r2SCAN meta-GGA gives magnesium molybdate (space group No. 63) a theoretical hydrostatic deformation potential of the lowest direct gap (dE/d ln V) of 0.37 eV and a bulk modulus of elasticity of 61.0 GPa.